formula & system & functional & remark & initial-state C 1s binding-energy shift caused by the defect (one atom 2.9 Å from the defect's centre) [eV] & initial-state C 1s binding-energy shift caused by the defect (one atom 3.0 Å from the defect's centre, the lower in value of 2 sorts there) [eV] & initial-state C 1s binding-energy shift caused by the defect (one atom 3.0 Å from the defect's centre, the higher in value of 2 sorts there) [eV] & initial-state C 1s binding-energy shift caused by the defect (one atom 3.1 Å from the defect's centre, the lower in value of 2 sorts there) [eV] & initial-state C 1s binding-energy shift caused by the defect (mean over 2 atoms 3.1 Å from the defect's centre, the higher in value of 2 sorts there) [eV] & initial-state O 1s binding-energy shift caused by the defect (one atom 3.1 Å from the defect's centre) [eV] \\
\hline
SiO2/4H-SiC(11-20) interface & C vacancy (charge +2; 0.8 Å into the 4H-SiC from the interface; nearest its centre are O at 0.3 Å, Si at 1.7 Å and Si at 1.9 Å) in a stack & PBEsol on HSE06 geometries & atoms' shifts narrowly missed their lab check; one small model of the interface; atoms move off their sites & 1.31 & 0.98 & 1.22 & 0.79 & 1.03 & 1.34 \\